With rev-vdW-DF2, we obtain for CHCCHCC adsorbed on Al/Co-terminated CoAl(110) precovered with 5.5 AlCl per nm² (0.91 nm² cell) (remark: an adsorbed state may be short-lived) a q_Bader(ads) of -2.29 e, a change in surface work function after adsorption of 0.08 eV and a highest harmonic vibrational frequency of the adsorbate of 3054 1/cm.

Calculations on atomic Al adsorbed on Al-terminated NiAl(100) with rev-vdW-DF2 yield a q_Bader(ads) of -0.06 e, an adsorption-induced work function change at a coverage of one adsorbate per 1.0 nm² of 0.05 eV and a highest harmonic vibrational frequency of the adsorbate of 237 1/cm.

With rev-vdW-DF2, we obtain for AlH3(N(CH3)3)(ads) on Ru(0001) at a preadsorbed F coverage of 11.8 nm⁻² (1.02 nm² cell) (remark: an adsorbed state may be short-lived; it may split as it lands) a q_Bader(ads) of 1.17 e, a change in surface work function after adsorption of -1.98 eV and a highest harmonic vibrational frequency of the adsorbate of 3053 1/cm.

Calculations on CH3C(CH3)NC(CH2)NCH(CH2)CH2 on a NiSi(010) surface terminated by both Ni and Si atoms (indexed with b < a < c) with rev-vdW-DF2 yield a q_Bader(ads) of -2.72 e, an adsorption-induced work function change at a coverage of one adsorbate per 1.73 nm² of -0.63 eV and a highest harmonic vibrational frequency of the adsorbate of 3194 1/cm.

With r²SCAN+rVV10, we obtain for adsorption of C2H4 on bare hexagonal La2O3(0001) (coverage 0.83 per nm², intact) a total Bader charge summed over the adsorbate atoms, net of nuclear charge of 0.00 e and a change in vacuum level on adsorption of -0.11 eV.

Calculations on Si(OEt)4 adsorbed on bare Al(111) (coverage 0.91 per nm², intact) with r²SCAN+rVV10 (remark: some Bader basins are ill defined) yield a total Bader charge summed over the adsorbate atoms, net of nuclear charge of -0.26 e.

Calculations on CO adsorbed on Ni-terminated δ-Ni2Si(100) (axes b < a < c) precovered with 5.7 CO per nm² (1.05 nm² cell) with rev-vdW-DF2 yield a q_Bader(ads) of -0.16 e, a change in surface work function after adsorption of 0.03 eV and a highest harmonic vibrational frequency of the adsorbate of 2014 1/cm.

With rev-vdW-DF2, we obtain for SiH3SiH2 on the Si-terminated (10-12) surface of NbSi2 precovered with 16.9 Nb/nm² (1.53 nm² cell) (remark: the surface itself rearranges; the layer rearranges into a lower form than its reference; an adsorbed state may be short-lived; the layer is metastable) a q_Bader(ads) of -0.91 e, a change in surface work function after adsorption of 0.06 eV and a highest harmonic vibrational frequency of the adsorbate of 2152 1/cm.

Calculations on the SiCl4 adsorbate on a tetragonal WSi2(112) slab with Si termination and a pre-existing F adlayer of 14.5 atoms nm⁻² (1.24 nm² cell) with rev-vdW-DF2 (remark: the surface itself rearranges; the layer rearranges into a lower form than its reference; the layer has a lower arrangement that the search missed; may include a further rebuilding of the surface) yield a q_Bader(ads) of 0.03 e, a change in surface work function after adsorption of -0.07 eV and a highest harmonic vibrational frequency of the adsorbate of 596 1/cm.